Calculated properties

Formula, Space group, Theory, Result
manganese rhodium germanide Mn2RhGe, No. 216, DFT (r2SCAN), "electrons per atom (filled shells, Mn 3d) 5.6; band centre from the Fermi level (filled shells, Mn 3d) -3.33 eV; electrons per atom (filled shells, Rh 4d) 8.5; band centre from the Fermi level (filled shells, Rh 4d) -2.99 eV; electrons per atom (filled shells, Ge 4s) 1.5; band centre from the Fermi level (filled shells, Ge 4s) -9.89 eV"
yttrium cobalt zinc carbide Y2CoZnC, No. 123, DFT (r2SCAN), "electrons per atom (filled shells, C 2p) 3.4; band centre from the Fermi level (filled shells, C 2p) -3.56 eV"
yttrium niobium zinc carbide Y4Nb2Zn3C3, No. 15, DFT (r2SCAN), "electrons per atom (filled shells, C 2p) 3.3; band centre from the Fermi level (filled shells, C 2p) -2.85 eV"
intermetallic FeNi2Au, No. 139, DFT (r2SCAN), "electrons per atom (filled shells, Fe 3d) 6.6; band centre from the Fermi level (filled shells, Fe 3d) -3.49 eV; electrons per atom (filled shells, Ni 3d) 8.9; band centre from the Fermi level (filled shells, Ni 3d) -1.88 eV; electrons per atom (filled shells, Au 5d) 9.6; band centre from the Fermi level (filled shells, Au 5d) -5.48 eV"
La2GeP, No. 63, r2SCAN+rVV10, "electrons per atom (filled shells, La 5d) 2.1; electrons per atom (filled shells, La 4f) 0.1; band centre from the Fermi level (filled shells, La 4f) -1.94 eV; electrons per atom (filled shells, Ge 4s) 1.4; band centre from the Fermi level (filled shells, Ge 4s) -8.31 eV; electrons per atom (filled shells, Ge 4p) 2.7"
intermetallic Ba8RhAu2Sn, No. 10, DFT (r2SCAN), "electrons per atom (filled shells, Ba 5p) 6.0; band centre from the Fermi level (filled shells, Ba 5p) -14.40 eV; electrons per atom (filled shells, Rh 4d) 9.1; band centre from the Fermi level (filled shells, Rh 4d) -1.86 eV; electrons per atom (filled shells, Au 5d) 9.9; band centre from the Fermi level (filled shells, Au 5d) -4.78 eV"
strontium germanide SrGe3, No. 139, DFT (r2SCAN), "electrons per atom (filled shells, Ge 4s) 1.6; band centre from the Fermi level (filled shells, Ge 4s) -7.99 eV; electrons per atom (filled shells, Ge 4p) 2.8; band centre from the Fermi level (filled shells, Ge 4p) -3.01 eV"
intermetallic La2Ru2Ga, No. 15, DFT (r2SCAN), "electrons per atom (filled shells, La 5d) 2.2; band centre from the Fermi level (filled shells, La 5d) -2.14 eV; electrons per atom (filled shells, La 4f) 0.2; band centre from the Fermi level (filled shells, La 4f) -1.51 eV; electrons per atom (filled shells, Ru 4d) 7.4; band centre from the Fermi level (filled shells, Ru 4d) -1.89 eV"
C6H6N2S, No. 14, r2SCAN+rVV10, "electrons per atom (filled shells, S 3p) 4.4; band centre from the valence band top (filled shells, S 3p) -1.28 eV"
YbP2O6, Cc, DFT (r2SCAN), "electrons per atom (filled shells, O 2p) 4.5; band centre from the valence band top (filled shells, O 2p) -8.29 eV"
CrB4, Immm, DFT (r2SCAN), "electrons per atom (filled shells, Cr 3d) 5.2; band centre from the Fermi level (filled shells, Cr 3d) -3.04 eV; electrons per atom (filled shells, B 2p) 2.3; band centre from the Fermi level (filled shells, B 2p) -5.56 eV"
intermetallic NbPt8Al2, No. 12, DFT (r2SCAN), "electrons per atom (filled shells, Nb 4d) 4.0; band centre from the Fermi level (filled shells, Nb 4d) -3.44 eV; electrons per atom (filled shells, Pt 5d) 9.0; band centre from the Fermi level (filled shells, Pt 5d) -3.56 eV; electrons per atom (filled shells, Al 3p) 2.2; band centre from the Fermi level (filled shells, Al 3p) -4.81 eV"
SbTe2Se6, C2/m, r2SCAN+rVV10, "electrons per atom (filled shells, Sb 5s) 1.8; band centre from the Fermi level (filled shells, Sb 5s) -9.07 eV; electrons per atom (filled shells, Sb 5p) 2.5; electrons per atom (filled shells, Te 5s) 2.0; band centre from the Fermi level (filled shells, Te 5s) -11.69 eV; electrons per atom (filled shells, Te 5p) 3.2"
Tl2TcF6, P-3m1, DFT (r2SCAN), "electrons per atom (filled shells, Tl 6s) 1.9; band centre from the valence band top (filled shells, Tl 6s) -2.65 eV; electrons per atom (filled shells, Tl 6p) 0.4; band centre from the valence band top (filled shells, Tl 6p) -4.40 eV; electrons per atom (filled shells, Tc 4d) 4.5; band centre from the valence band top (filled shells, Tc 4d) -3.23 eV"
yttrium palladium platinum silicide Y2Pd3PtSi4, No. 115, DFT (r2SCAN), "electrons per atom (filled shells, Si 3p) 2.9; band centre from the Fermi level (filled shells, Si 3p) -3.88 eV"
LiCaAl3N4, I41/a, DFT (r2SCAN), "electrons per atom (filled shells, Al 3p) 0.9; band centre from the valence band top (filled shells, Al 3p) -3.22 eV; electrons per atom (filled shells, N 2p) 4.7; band centre from the valence band top (filled shells, N 2p) -2.22 eV"
AgAuF4 (silver tetrafluoroaurate), No. 70, DFT (r2SCAN), "electrons per atom (filled shells, Ag 4d) 9.9; band centre from the valence band top (filled shells, Ag 4d) -0.59 eV; electrons per atom (filled shells, Au 5d) 8.7; band centre from the valence band top (filled shells, Au 5d) -3.55 eV; electrons per atom (filled shells, F 2p) 5.6; band centre from the valence band top (filled shells, F 2p) -4.06 eV"
intermetallic Zr2AgAu, No. 99, DFT (r2SCAN), "electrons per atom (filled shells, Zr 4d) 3.1; band centre from the Fermi level (filled shells, Zr 4d) -1.75 eV; electrons per atom (filled shells, Ag 4d) 9.7; band centre from the Fermi level (filled shells, Ag 4d) -5.38 eV; electrons per atom (filled shells, Au 5d) 9.6; band centre from the Fermi level (filled shells, Au 5d) -5.17 eV"
MnOAt2, No. 12, r2SCAN+U+rVV10, "electrons per atom (filled shells, Mn 3d) 5.1; band centre from the Fermi level (filled shells, Mn 3d) -4.22 eV; electrons per atom (filled shells, O 2p) 5.0; band centre from the Fermi level (filled shells, O 2p) -3.54 eV; electrons per atom (filled shells, At 6p) 5.1; band centre from the Fermi level (filled shells, At 6p) -2.40 eV"
intermetallic GdZn2, No. 74, DFT (r2SCAN), "electrons per atom (filled shells, Gd 5d) 2.8; band centre from the Fermi level (filled shells, Gd 5d) -1.88 eV; electrons per atom (filled shells, Gd 4f) 7.0; band centre from the Fermi level (filled shells, Gd 4f) -5.38 eV; electrons per atom (filled shells, Zn 3d) 9.9; band centre from the Fermi level (filled shells, Zn 3d) -7.27 eV"
palladium gold germanide Pd6Au5Ge, No. 71, DFT (r2SCAN), "electrons per atom (filled shells, Ge 4p) 2.6; band centre from the Fermi level (filled shells, Ge 4p) -4.48 eV"
lanthanum neptunium tantalum nitride La2NpTaN6, No. 14, DFT (r2SCAN), "electrons per atom (filled shells, Np 5f) 3.7; band centre from the valence band top (filled shells, Np 5f) -2.04 eV; electrons per atom (filled shells, Ta 5d) 2.6; band centre from the valence band top (filled shells, Ta 5d) -3.63 eV; electrons per atom (filled shells, N 2p) 3.8; band centre from the valence band top (filled shells, N 2p) -2.47 eV"
intermetallic ZrFeRhAl, No. 216, DFT (r2SCAN), "electrons per atom (filled shells, Al 3p) 2.3; band centre from the valence band top (filled shells, Al 3p) -3.17 eV"
Mn4(C2O4)(PO4)2·2H2O, P21/c, r2SCAN+U+rVV10, "electrons per atom (filled shells, P 3p) 1.0; band centre from the valence band top (filled shells, P 3p) -6.37 eV; electrons per atom (filled shells, O 2p) 5.0; band centre from the valence band top (filled shells, O 2p) -4.55 eV"
cesium barium vanadium telluride CsBaVTe4, No. 11, r2SCAN+rVV10, "electrons per atom (filled shells, Te 5s) 1.8; band centre from the valence band top (filled shells, Te 5s) -10.56 eV; electrons per atom (filled shells, Te 5p) 4.7; band centre from the valence band top (filled shells, Te 5p) -2.05 eV"
intermetallic Mg2Ni4Ga3, No. 64, DFT (r2SCAN), "electrons per atom (filled shells, Ni 3d) 9.0; band centre from the Fermi level (filled shells, Ni 3d) -1.88 eV; electrons per atom (filled shells, Ga 4s) 1.3; band centre from the Fermi level (filled shells, Ga 4s) -7.18 eV; electrons per atom (filled shells, Ga 4p) 2.7; band centre from the Fermi level (filled shells, Ga 4p) -3.68 eV"
lanthanum platinum silicide LaPtSi3, No. 107, DFT (r2SCAN), "electrons per atom (filled shells, La 5d) 2.2; band centre from the Fermi level (filled shells, La 5d) -3.65 eV; electrons per atom (filled shells, La 4f) 0.3; band centre from the Fermi level (filled shells, La 4f) -1.99 eV; electrons per atom (filled shells, Pt 5d) 8.9; band centre from the Fermi level (filled shells, Pt 5d) -4.85 eV"
intermetallic Mg2MnRh9, No. 123, DFT (r2SCAN), "electrons per atom (filled shells, Mn 3d) 5.5; band centre from the Fermi level (filled shells, Mn 3d) -2.88 eV; electrons per atom (filled shells, Rh 4d) 8.4; band centre from the Fermi level (filled shells, Rh 4d) -2.57 eV"
C12H8N4O14Pr2, No. 15, r2SCAN+rVV10, "electrons per atom (filled shells, N 2p) 3.6; band centre from the valence band top (filled shells, N 2p) -4.67 eV; electrons per atom (filled shells, H 1s) 0.5; band centre from the valence band top (filled shells, H 1s) -6.93 eV"
tantalum ruthenium aluminum boride Ta2Ru5AlB2, No. 127, DFT (r2SCAN), "electrons per atom (filled shells, B 2p) 2.4; band centre from the Fermi level (filled shells, B 2p) -4.52 eV"
barium iron germanide BaFeGe2, No. 12, DFT (r2SCAN), "electrons per atom (filled shells, Ge 4p) 3.3; band centre from the Fermi level (filled shells, Ge 4p) -2.31 eV"
intermetallic Ba2Mg4Sn3Bi, No. 115, DFT (r2SCAN), "electrons per atom (filled shells, Ba 5p) 6.0; band centre from the Fermi level (filled shells, Ba 5p) -14.18 eV; electrons per atom (filled shells, Sn 5s) 1.7; band centre from the Fermi level (filled shells, Sn 5s) -7.25 eV; electrons per atom (filled shells, Sn 5p) 4.2; band centre from the Fermi level (filled shells, Sn 5p) -1.88 eV"